With PBEsol, we obtain for ordered Ge₁.₅Sn₀.₅SiN₄ (Pm) a mean bond length at the Si site for 4-fold coordination of 1.772 Å and a mean bond length at the Sn site for 4-fold coordination of 1.972 Å.

Calculations on the (112̄0) surface plane of ordered Mg₀.₂₅Cd₀.₇₅S₀.₅Te₀.₅ (R3m) (10.8 Å thick film) with r2SCAN yield a CBM depth below vacuum of 3.9 eV.

Calculations on Sb substituting for Ge in wurtzite SiGe (P63mc) (1 in 18) with PBE yield a unit-cell parameter a of 3.978 Å, a lattice parameter c of 6.530 Å, a ⟨d⟩ from the doped site to its 4 NNs of 2.604 Å and a lattice volume change on a per-atom basis of 1.384 %.

Calculations on a sheet of Hf2ZrSe6 (P-31m) (3 layers) with HSE06@PBE yield a calculated VBM–CBM gap of 1.1 eV.

With PBEsol, we obtain for the (0001) surface plane of hcp Zr (15.4 Å thick film) a nearest-neighbor distance averaged over all atoms of 3.072 Å, a vertical distance between the film's topmost and bottommost nuclei of 12.57 Å and a shortest interatomic distance of 3.028 Å.

With AM05, we obtain for ThCoSn (P6̄2m) an average DOS within approximately ±0.4 eV of the Fermi level of 0.560 states/eV per atom.

Calculations on Ti₂CuAl (Pmmm) with EAM (force field) (remark: doubtful: it relaxed to a cell whose proportions differ from the given one's by over 8%) yield a bulk elastic modulus of 102 GPa.

Calculations on a 2D sheet of SnCuO₂ (P4mm) (2 ML) with PBE+D3(BJ) (remark: doubtful) yield a cleavage energy Ecl of 0.4 J/m2.

With r2SCAN, we obtain for the (100) surface plane of In₅P₃Bi₂ (I4̄m2) (4.4 Å thick film) a VBM depth below vacuum of 4.5 eV.

Calculations on a 2D sheet of ScSbSe₂Te (R3m) (1-layer-thick film) with MACE-MPA-0+D3(BJ) (machine-learned potential) yield a cleavage energy Ecl of 0.5 J/m2.

Calculations on the (112̄0) surface plane of Sr₂AgAuBi₂ (P6̄m2) (9.8 Å thick film) with PBE+D4 yield a calculated VBM–CBM gap of 0.3 eV.

As measured, TiO2 (rutile, P42/mnm) has a mean surface energy of 2.2 J/m² (calorimetry). With optB88-vdW, we obtain for the (001) surface plane of TiO₂ (Pnma) (9.0 Å thick film) (remark: doubtful: it includes the strain energy of another functional's geometry) a γ_surf of 0.8 J/m2.

With PBE, we obtain for the (110) surface plane of Ti₂TaWN₂ (P4mm) (8.6 Å thick film) an average DOS within approximately ±0.2 eV of the Fermi level of 0.514 states/eV per atom.

With MACE-MPA-0 (machine-learned potential), we obtain for AuCu₃Sn₄ (P3̄m1) a C44 of 28.86 GPa.

Calculations on ordered Ba₀.₅Ca₀.₅Zr₀.₅Hf₀.₅O₃ (F4̄3m) with optB88-vdW (remark: doubtful: the cell and its end members may not have kept one structure) yield a Ba₂ZrHfO₆–Ca₂ZrHfO₆ mixing energy (Fm3̄m endmembers as reference) of 9.214 meV per atom.

With r²SCANh, we obtain for a vanadium dopant on a W site in SrWO₄ (I4₁/amd) (with 12.5% vanadium) a calculated width of the largest electronic gap close to EF of 4.051 eV, a calculated HOMO-LUMO gap of 1.025 eV, a total spin magnetic moment of the cell of 1 Bohr magnetons and a max. atomic spin moment ms of 0.256 Bohr magnetons.

With PBEsol, we obtain for ordered Ge₀.₅Si₀.₅C (R3m) a volume of 11 A^3/atom.

With r2SCAN, we obtain for ordered SrHf₀.₅Zr₀.₅O₃ (I4/m) a conduction-band effective mass of 0.68 m_0.

With PBE, we obtain for a neutral Mg antisite on the Zn site (site 1 of 2) in MgZn₂O₃ (P3m1) (biaxial ε∥ = +0.75% in (0001) ({111} in cubic indices), 24 atoms/cell) an average outward displacement of the defect's nearest neighbors of -0.020 Å and a maximum displacement of a host atom from its unrelaxed position of 0.036 Å.

With PBE, we obtain for a Ge dopant on a Si site in FeB-type TiSi (Pnma) (site fraction 1/16) a unit-cell parameter a of 6.549 Å, a b-axis lattice constant of 3.653 Å, a lattice parameter c of 5.016 Å, a ⟨d⟩ from the doped site to its 9 NNs of 2.617 Å and a lattice volume change on a per-atom basis of 0.522 %.

With revPBE, we obtain for B2 YAu (Pm3̄m) an average DOS within approximately ±0.2 eV of the Fermi level of 0.601 states/eV per atom and a mean Fermi speed of 6.054 10⁵ m/s.

With PBEsol, we obtain for In₂GaSb₃ (Imm2) a VRH shear modulus G of 23.18 GPa, a Hill Young's modulus EH of 59.41 GPa, a Hill-averaged Poisson ratio of 0.282, a hardness (Vickers, empirical estimate) of 3.500 GPa, a longitudinal sound velocity vl (polycrystalline) of 3.672 km/s and an isotropic aggregate VS of 2.025 km/s.

Experimentally, Fe (phase not stated) has a mean surface energy of 2.1 J/m² (generally measured just below melting point). With PBE, we obtain for the (101̄0) surface plane of epsilon-Fe (8.5 Å thick film) (remark: doubtful) a γ_surf of 3.3 J/m2.

With rVV10, we obtain for hcp Re (P6₃/mmc) (remark: doubtful) a mean Fermi speed of 4.905 10⁵ m/s.